hexagonal MoV₃N₄ in P-6m2, #187, (20-21) slab | r2SCAN | E_surf 2.89 J m⁻²
cubic GaLu₃N in Pm-3m, #221, (210) slab | r2SCAN | E_surf 1.58 J m⁻²
tetragonal Sn₂InCl₅ in I4/mcm, #140, (102) slab | r2SCAN+rVV10 | E_surf 0.21 J m⁻²
BeZn2SnP2Te2 in P-4m2, (100) surface | r2SCAN+rVV10 (remark: may be polar) | E_surf 0.77 J m⁻²
orthorhombic ScSbO₄ in Pnc2, #30, (102) slab | r2SCAN | E_surf 1.43 J m⁻²
rhombohedral TaTi₃Mg₄N₈ in R-3m, #166, (01-12) slab | r2SCAN | E_surf 1.26 J m⁻²
cubic Ga₃Ir₃Ge₄ in Im-3m, #229, (211) slab | r2SCAN | E_surf 1.28 J m⁻²
hexagonal Ni₄SiB in P-6, #174, (11-22) slab, no spin | r2SCAN | E_surf 2.06 J m⁻²
orthorhombic NbMgB₄ in Pmma, #51, (011) slab | r2SCAN | E_surf 2.63 J m⁻²
orthorhombic Ni₃Ho₂Si₅ in Ibam, #72, (010) slab, no spin | r2SCAN | E_surf 1.59 J m⁻²
tetragonal VTaCu₄Li₂S₈ in P-42m, #111, (100) slab | r2SCAN | E_surf 0.48 J m⁻²
trigonal ordered Cd₀.₅Zn₀.₅O in P3m1, #156, (20-21) slab | r2SCAN (remark: may be polar) | E_surf 0.96 J m⁻²
tetragonal Bi₂CuLi₅ in P-4m2, #115, (101) slab | r2SCAN (remark: may be polar) | E_surf 0.45 J m⁻²
monoclinic MgLi₃GeP₃ in Cc, #9, (101) slab | r2SCAN | E_surf 0.69 J m⁻²
tetragonal Mo₂WSb₄AsTe₂ in I4/mmm, #139, (100) slab | r2SCAN+rVV10 | E_surf 1.27 J m⁻²
SbNOF6 in P1, (111) surface | r2SCAN+rVV10 (remark: may be polar) | E_surf 0.31 J m⁻²
cubic WV in Pm-3m, #221, (111) slab | r2SCAN | E_surf 3.53 J m⁻²
tetragonal TiCaN₂ in I-42d, #122, (101) slab | r2SCAN (remark: may be polar) | E_surf 1.87 J m⁻²
tetragonal NiAs₂O₄ in P4₂/mbc, #135, (100) slab | r2SCAN+U | E_surf 0.47 J m⁻²
BaPbLa2Ga2O8 in P-1, (-111) surface | r2SCAN (remark: perhaps lowered by a distortion) | E_surf 0.80 J m⁻²
monoclinic HgCs₂SiTe₄ in C2/c, #15, (20-1) slab | r2SCAN+rVV10 | E_surf 0.27 J m⁻²
orthorhombic BiLuTe₃ in Fddd, #70, (010) slab | r2SCAN | E_surf 0.23 J m⁻²
cubic ZnPb₃O₄ in P-43n, #218, (321) slab | r2SCAN (remark: perhaps lowered by a distortion) | E_surf 0.01 J m⁻²
orthorhombic CsGe₂Cl₅ in Pmn2₁, #31, (210) slab | r2SCAN+rVV10 | E_surf 0.17 J m⁻²